First-principles data

compound, symmetry, method, result
HgS4Zn3, #215, r2SCAN + SOC, intrinsic Seebeck coefficient at 900 K -610 μV K⁻¹
BiO3Rb3, #198, r2SCAN, static relative permittivity 7.5